{"compound": "trigonal potassium sulfite", "space_group": "P3̄m1", "method": "DFT (r2SCAN)", "density [g/cm³]": 2.47, "energy above competing phases [meV/atom]": 86, "cohesive energy [eV/atom]": 4.06}
{"compound": "trigonal C₂OPa₂", "space_group": "P3̄m1", "method": "DFT (r2SCAN)", "magnetic moment [μB/atom]": 0.00}